Simulation summary

Co3Ni2 (space group R-3m); DFT-PBEsol; density of states N(E) averaged over approximately EF ± 0.2 eV 1.121 states/eV per atom; electron spin polarization in an energy window around EF -72.06 %; max. atomic spin moment ms 1.669 μ_B
1T-palladium diselenide, (11-20) face, 9.4 Å film; HISS; density of states N(E) averaged over approximately EF ± 0.2 eV 0.078 states/eV per atom
WAlO4 (space group P21/c), (010) surface, 6.8 Å film; DFT-r2SCAN; density of states N(E) averaged over approximately EF ± 0.2 eV 0.430 states/eV per atom
ordered PdIn0.75Al0.25 (space group P4/mmm, tetragonal), (110) face, 11.1 Å film; DFT-r2SCAN; density of states N(E) averaged over approximately EF ± 0.2 eV 0.363 states/eV per atom